- orthorhombic MnFe2Ge3 (manganese iron germanide) (Cmmm, no. 65): HSE06 (remark: doubtful) shear modulus (Hill average) 58.34 GPa, Young's modulus (Hill average) 142.7 GPa, Poisson's ratio (Hill average) 0.223, longitudinal speed of sound in a polycrystal 4.992 km/s, transverse speed of sound in a polycrystal 2.980 km/s, elastic Debye temperature 388.1 K
- tetragonal BrCdCl2Cs (P4/mmm, no. 123): CAM-B3LYP elastic constant C33 52.73 GPa, elastic constant C44 12.20 GPa, Poisson's ratio (Hill average) 0.300, longitudinal speed of sound in a polycrystal 3.513 km/s, transverse speed of sound in a polycrystal 1.877 km/s, elastic Debye temperature 197.9 K
- tetragonal Na3GaI4 (sodium gallium iodide) (I4/mmm, no. 139), under uniaxial strain of -3% in the [110] direction: HSE06 calculated smallest direct gap 2.596 eV, energy relative to the unstrained cell 1.930 meV/atom, uniaxial stress, positive in tension -0.568 GPa
- MnFe5Co2 (I4/mmm): PET-OMat-S (machine-learned potential) lowest optical phonon at the zone centre (negative if imaginary) 162.4 cm⁻¹